Q: What does r2SCAN+rVV10 give for hexagonal cesium magnesium chloride (+1.5% uniaxial strain along [0001], other dimensions held)?
A: The average electron effective mass is 0.37 m_e.

Q: What does r2SCAN give for ordered Sn₀.₂₅Si₀.₇₅O₂ in P4̄m2, No. 115?
A: The average electron effective mass is 0.75 m_e.

Q: What does GLLB-SC give for Al1 Ga1 O3 in P2₁, No. 4 (+1.5% uniaxial strain along [100])?
A: The average electron effective mass is 0.47 m_e.

Task: estimate the PBEsol result for Ge2 Na1 O6 Y1 in P4/mmm, No. 123 (at 4 GPa).
Answer: average electron effective mass 0.23 m_e

Task: estimate the PBE result for half-Heusler TiNiGe in F-43m.
Answer: average electron effective mass 0.93 m_e

Task: estimate the GLLB-SC result for ordered W₀.₅Mo₀.₅O₃ in Amm2, No. 38 (at 4.5 GPa) (remark: doubtful).
Answer: average electron effective mass 0.55 m_e

Q: What does TPSS give for ordered Sn₀.₇₅Ge₀.₂₅O₂ in Immm, No. 71 (+1% biaxial strain in the (100) plane)?
A: The average electron effective mass is 0.19 m_e.

Q: What does PBE+D3(BJ) give for As2S3 in C2/m (on the lattice of As2Se3) (remark: doubtful)?
A: The average electron effective mass is 0.20 m_e.

Q: What does r2SCAN give for double perovskite Cs₂AgInF₆ (-3% uniaxial strain along [001])?
A: The average electron effective mass is 0.45 m_e.

Task: estimate the PBE result for ordered CdS₀.₈Se₀.₂ in R3m, No. 160 (at 6 GPa).
Answer: average electron effective mass 0.12 m_e

Q: What does PBE give for O5 Sb1 Ta1 in Pm, No. 6?
A: The average electron effective mass is 0.48 m_e.

Q: What does PBEsol give for 2H-aluminum phosphide?
A: The average electron effective mass is 0.32 m_e.